DFT results

| formula | space group | method | theoretical minimum vertical band gap [eV] |
|---|---|---|---|
| Al2 Ba1 O6 Zr1 | R32 | PBE0@PBE | 5.707 |
| Hf1 O4 Ti1 | I-4m2 | PBE+U | 2.769 |